{"compound": "an O vacancy with added F near the interface of amorphous SiO2 on amorphous InGaZnO4 (model 2)", "system": "1.3 Å into the amorphous InGaZnO4 from interface 2", "method": "r²SCAN", "remark": "one site in one model; a lower structure may be missing; not checked against measurements", "binding energy (positive if bound) relative to interstitial F 7.0 Å into the amorphous InGaZnO4 (Fermi level at the VBM of amorphous InGaZnO4) [eV]": 1.28, "binding energy (positive if bound) relative to interstitial F 7.0 Å into the amorphous InGaZnO4 (Fermi level at mid-gap of amorphous InGaZnO4) [eV]": 1.83, "binding energy (positive if bound) relative to interstitial F 7.0 Å into the amorphous InGaZnO4 (Fermi level at the CBM of amorphous InGaZnO4) [eV]": 1.83}